First-principles data

* GaN/SiO$_{2}$ heterostructure formed on the polar surfaces of GaN, Ga atom (bonded to 3 N at 1.92 to 1.94 Å and 1 O at 2.01 Å; bonded to the added O; 0.8 Å into the GaN from the interface at the Ga face (0001) of GaN) at a Ga dangling bond (backed by three N) with added OH (charge 0; 0.4 Å into the amorphous SiO2 from the interface at the Ga face (0001) of GaN) in a stack: r²SCAN ΔSCF on HSE06 geometries (remark: atoms' shifts narrowly missed their lab check; one small model of the interface) E$_{B}$(Ga 2p, with defect) − E$_{B}$(Ga 2p, same atom without defect) 1.02 eV
* Si3N4 on the polar faces of GaN, Ga atom (bonded to 3 N at 1.95 to 1.99 Å and 1 Ga at 2.84 Å; 1.9 Å from the defect's centre; 6.0 Å into the GaN from the interface at the Ga face (0001) of GaN) at an N vacancy (charge 0; spin moment 1 μB; 6.0 Å into the GaN from the interface at the N face (000-1) of GaN) in a stack: PBEsol ΔSCF on HSE06 geometries (remark: atoms' shifts narrowly missed their lab check; one small model of the interface; the mean of any spin-split line) E$_{B}$(Ga 2p, with defect) − E$_{B}$(Ga 2p, same atom without defect) -0.27 eV
* amorphous Ga-Zn mixed oxide with a molar Ga-to-Zn ratio of 5:1, Ga atom (neighbours O at 1.84, 1.84 and 1.87 Å; H at 1.60 Å; nearest metal Zn at 2.97 Å; 1.6 Å from the defect) at an O vacancy holding one H (charge +1; as H on metal; the missing O was bonded to 3 Ga; nearest metals Ga at 1.9 Å, Ga at 2.0 Å, Ga at 2.3 Å, Ga at 3.4 Å and Ga at 3.4 Å): HSE06 ΔSCF on r²SCAN geometries (remark: not checked against measurements; a learned potential made the glass; without the cell's charged background, about 0.2 eV higher per unit of positive charge) Ga 2p binding energy relative to the average for gallium in the defect-free film 0.25 eV
* amorphous In-Ga mixed oxide with a molar In-to-Ga ratio of 1:5, Ga atom (neighbours O at 1.93, 1.94, 1.98 and 1.99 Å; H at 1.58 Å; nearest metal Ga at 2.85 Å; 1.58 Å from the defect) at interstitial H (charge -1; as H on metal; nearest metals Ga at 1.6 Å, Ga at 2.1 Å, In at 2.9 Å, Ga at 3.0 Å and Ga at 3.0 Å): LAK ΔSCF on r²SCAN geometries (remark: not checked against measurements; a learned potential made the glass; usually not the lowest form at this charge; without the cell's charged background, about 0.2 eV higher per unit of positive charge) Ga 2p binding energy relative to the average for gallium in the defect-free film -0.58 eV
* a-HfO$_{2}$ on a-InGaZn$_{4}$O$_{7}$, Ga atom (bonded to 3 O at 1.82 to 1.96 Å and 1 Zn at 2.40 Å; 2.0 Å from the defect's centre; 2.6 Å into the amorphous InGaZn4O7 from the interface) at an O vacancy (charge 0; 2.0 Å into the amorphous InGaZn4O7 from the interface) in a stack: PBEsol ΔSCF on HSE06 geometries (remark: atoms' shifts narrowly missed their lab check; one small model of the interface; includes a wider rearrangement of the stack; atoms move off their sites) E$_{B}$(Ga 2p, with defect) − E$_{B}$(Ga 2p, same atom without defect) -0.39 eV, ΔE$_{B}$^initial(Ga 2p) vs. the same atom without the defect 0.12 eV, final-state term of ΔE$_{B}$(Ga 2p) relative to the same atom in the defect-free model -0.51 eV
* amorphous Ga-Zn mixed oxide with a molar Ga-to-Zn ratio of 1:1, Ga atom (neighbours O at 1.86, 1.90 and 1.91 Å; H at 1.56 Å; nearest metal Ga at 2.93 Å; 1.56 Å from the defect) at an O vacancy holding one H (charge -1; as H on metal; the missing O was bonded to 1 Ga and 3 Zn; nearest metals Ga at 1.8 Å, Zn at 2.6 Å, Zn at 2.6 Å, Zn at 2.7 Å and Ga at 2.8 Å): LAK ΔSCF on r²SCAN geometries (remark: not checked against measurements; a learned potential made the glass; metals trap two of the electrons; includes a lasting rearrangement of the glass; without the cell's charged background, about 0.2 eV higher per unit of positive charge) Ga 2p binding energy relative to the average for gallium in the defect-free film 0.55 eV
* amorphous Al$_{2}$O$_{3}$ on (-201) β-Ga$_{2}$O$_{3}$, Ga atom (bonded to 5 O at 1.84 to 2.07 Å; 2.3 Å from the defect's centre; 6.9 Å into the β-Ga2O3 from the other interface) at an O vacancy (charge +2; 6.0 Å into the β-Ga2O3 from the interface) in a stack: HSE06 ΔSCF (remark: atoms' shifts narrowly missed their lab check; one small model of the interface; the glass has partly ordered) E$_{B}$(Ga 2p, with defect) − E$_{B}$(Ga 2p, same atom without defect) 0.91 eV
* amorphous phase of In-Ga-Zn-O with 1:2:1 cation stoichiometry, Ga atom (neighbours O at 1.84, 1.89 and 1.91 Å; H at 1.55 Å; nearest metal Zn at 2.95 Å; 1.55 Å from the defect) at an O vacancy holding one H (charge +1; as H on metal; the missing O was bonded to 1 In and 2 Ga; nearest metals Ga at 1.8 Å, Ga at 2.2 Å, In at 3.3 Å, In at 3.4 Å and Ga at 3.5 Å): r²SCAN ΔSCF (remark: not checked against measurements; a learned potential made the glass; without the cell's charged background, about 0.2 eV higher per unit of positive charge) Ga 2p binding energy relative to the average for gallium in the defect-free film -0.12 eV
* amorphous In-Ga oxide (In:Ga = 1:1), Ga atom (neighbours O at 1.81, 1.83, 1.84 and 1.89 Å; nearest metal In at 2.97 Å; 2.3 Å from the defect) at an O vacancy (charge +2; the missing O was bonded to 1 In and 2 Ga; nearest metals Ga at 2.2 Å, Ga at 2.3 Å, In at 2.5 Å, Ga at 2.8 Å and Ga at 3.6 Å): LAK ΔSCF on r²SCAN geometries (remark: not checked against measurements; a learned potential made the glass; without the cell's charged background, about 0.2 eV higher per unit of positive charge) Ga 2p binding energy relative to the average for gallium in the defect-free film 0.71 eV
* amorphous phase of In-Ga-Zn-O with 1:4:1 cation stoichiometry, Ga atom (with a share of the trapped electrons; neighbours O at 1.85, 1.90 and 2.00 Å; nearest metal In at 2.61 Å; 2.61 Å from the defect) at interstitial H (charge -1; as a hydroxyl; nearest metals Ga at 2.3 Å, Ga at 2.4 Å, Ga at 2.6 Å, Ga at 2.7 Å and Ga at 2.8 Å): HSE06 ΔSCF on r²SCAN geometries (remark: not checked against measurements; a learned potential made the glass; metals trap two of the electrons, and in HSE06 such forms are almost never as stable as charge +1; includes a lasting rearrangement of the glass; without the cell's charged background, about 0.2 eV higher per unit of positive charge) Ga 2p binding energy relative to the average for gallium in the defect-free film -0.47 eV
* amorphous In-Ga mixed oxide with a molar In-to-Ga ratio of 1:2, Ga atom (with a share of the trapped electrons; neighbours O at 1.84, 1.84 and 1.99 Å; nearest metal In at 2.54 Å; 4.52 Å from the defect) at interstitial H (charge -1; as a hydroxyl; nearest metals Ga at 2.5 Å, In at 2.7 Å, Ga at 3.1 Å, In at 3.2 Å and Ga at 3.2 Å): r²SCAN ΔSCF (remark: not checked against measurements; a learned potential made the glass; the structure isn't a minimum in HSE06; metals trap two of the electrons, and in HSE06 such forms are almost never as stable as charge +1; includes a lasting rearrangement of the glass; without the cell's charged background, about 0.2 eV higher per unit of positive charge) Ga 2p binding energy relative to the average for gallium in the defect-free film -0.50 eV
* amorphous Ga$_{2}$O$_{3}$, Ga atom (neighbours O at 1.85, 1.86, 1.89 and 1.92 Å; nearest metal Ga at 2.80 Å; 3.62 Å from the defect) at interstitial H (charge +1; as a hydroxyl; nearest metals Ga at 2.3 Å, Ga at 2.3 Å, Ga at 2.5 Å, Ga at 2.5 Å and Ga at 3.1 Å): r²SCAN ΔSCF (remark: not checked against measurements; a learned potential made the glass; without the cell's charged background, about 0.2 eV higher per unit of positive charge) Ga 2p binding energy relative to the average for gallium in the defect-free film 0.15 eV
* amorphous phase of In-Ga-Zn-O with 3:2:1 cation stoichiometry, Ga atom (neighbours O at 1.84, 1.86, 1.93, 2.08 and 2.09 Å; nearest metal Ga at 2.99 Å), no defects, quench #8: HSE06 ΔSCF on r²SCAN geometries (remark: not checked against measurements; a learned potential made the glass) Ga 2p binding energy relative to the average for gallium in the defect-free film -0.12 eV
* amorphous In-Ga-Zn oxide (In:Ga:Zn = 10:1:1), Ga atom (neighbours O at 1.80, 1.82, 1.87 and 1.87 Å; nearest metal Zn at 3.03 Å), defect-free, quenched sample 6: r²SCAN ΔSCF (remark: not checked against measurements; a learned potential made the glass) Ga 2p binding energy relative to the average for gallium in the defect-free film -0.23 eV
* Al$_{0.25}$Ga$_{0.75}$N grown pseudomorphically on GaN(0001), Ga atom (bonded to 4 N at 1.91 to 1.96 Å; 3.7 Å from the defect's centre; 3.6 Å into the Al0.25Ga0.75N from the interface at the N face (000-1) of GaN) at interstitial H (charge -1; 0.3 Å into the Al0.25Ga0.75N from the interface at the N face (000-1) of GaN) in a stack: PBEsol ΔSCF on HSE06 geometries (remark: atoms' shifts narrowly missed their lab check; one small model of the interface; the alloy is an ordered stand-in; includes this model's interface dipole) Ga 2p core-level shift (CLS) from the mean binding energy inside the GaN in the absence of the defect -0.36 eV, gallium 2p chemical shift excluding final-state screening, referred to the average photoemission line inside the GaN without the defect -0.39 eV, Ga 2p final-state shift vs. the average peak position in the interior of the pristine GaN 0.03 eV
* amorphous phase of In-Ga-Zn-O with 2:1:2 cation stoichiometry, Ga atom (neighbours O at 1.83, 1.87 and 1.88 Å; H at 1.58 Å; nearest metal In at 3.04 Å; 1.58 Å from the defect) at an O vacancy holding one H (charge -1; as H on metal; the missing O was bonded to 1 Ga and 3 Zn; nearest metals Zn at 1.7 Å, Ga at 2.1 Å, Zn at 2.5 Å, Zn at 2.8 Å and In at 2.8 Å): HSE06 ΔSCF on r²SCAN geometries (remark: not checked against measurements; a learned potential made the glass; it may ionize in a larger cell; metals trap two of the electrons, and in HSE06 such forms are almost never as stable as charge +1; without the cell's charged background, about 0.2 eV higher per unit of positive charge) Ga 2p binding energy relative to the average for gallium in the defect-free film -0.29 eV
* amorphous phase of In-Ga-Zn-O with 3:1:1 cation stoichiometry, Ga atom (with a share of the trapped electrons; neighbours O at 1.86, 1.90 and 1.92 Å; nearest metal In at 2.66 Å; 1.82 Å from the defect) at an O vacancy (charge 0; the missing O was bonded to 2 In and 1 Ga; nearest metals In at 1.4 Å, Ga at 1.8 Å, In at 2.9 Å, In at 3.3 Å and Zn at 3.5 Å): LAK ΔSCF on r²SCAN geometries (remark: not checked against measurements; a learned potential made the glass; includes a lasting rearrangement of the glass) Ga 2p binding energy relative to the average for gallium in the defect-free film -0.04 eV
* amorphous Ga-Zn mixed oxide with a molar Ga-to-Zn ratio of 1:2, Ga atom (neighbours O at 1.84, 1.87, 1.88 and 1.88 Å; nearest metal Zn at 2.87 Å; 2.49 Å from the defect) at interstitial H (charge +1; as a hydroxyl; nearest metals Zn at 2.3 Å, Zn at 2.4 Å, Ga at 2.5 Å, Zn at 2.8 Å and Zn at 3.0 Å): LAK ΔSCF on r²SCAN geometries (remark: not checked against measurements; a learned potential made the glass; without the cell's charged background, about 0.2 eV higher per unit of positive charge) Ga 2p binding energy relative to the average for gallium in the defect-free film 0.36 eV
* Al$_{2}$O$_{3}$ film on the Al$_{0.25}$Ga$_{0.75}$N(0001) substrate, Ga atom (bonded to 1 O at 1.91 Å and 3 N at 1.93 to 1.97 Å; 3.5 Å from the defect's centre; 0.9 Å into the Al0.25Ga0.75N from the interface at the Ga face (0001) of Al0.25Ga0.75N) at interstitial H (charge +1; 0.7 Å into the amorphous Al2O3 from the interface at the Ga face (0001) of Al0.25Ga0.75N) in a stack: PBEsol ΔSCF on HSE06 geometries (remark: atoms' shifts narrowly missed their lab check; one small model of the interface; the glass has partly ordered; a bond of the stack has broken) E$_{B}$(Ga 2p, with defect) − E$_{B}$(Ga 2p, same atom without defect) 0.37 eV, ΔE$_{B}$^initial(Ga 2p) vs. the same atom without the defect 0.37 eV, final-state term of ΔE$_{B}$(Ga 2p) relative to the same atom in the defect-free model 0.00 eV
* overlayer of Al$_{2}$O$_{3}$ on (001)-oriented In$_{0.5}$Ga$_{0.5}$As terminated by arsenic atoms, Ga atom (bonded to 1 O at 1.82 Å and 3 As at 2.50 to 2.61 Å; bonded to the added O; 2.5 Å into the In0.5Ga0.5As from the interface) at an As dangling bond (backed by one As, one Ga and one In) with O in place of the As (charge -2; 1.6 Å into the In0.5Ga0.5As from the interface) in a stack: r²SCAN ΔSCF on HSE06 geometries (remark: atoms' shifts narrowly missed their lab check; one small model of the interface; the alloy is an ordered stand-in; includes a wider rearrangement of the stack) Ga 2p core-level shift (CLS) from the mean binding energy inside the In$_{0.5}$Ga$_{0.5}$As in the absence of the defect -0.75 eV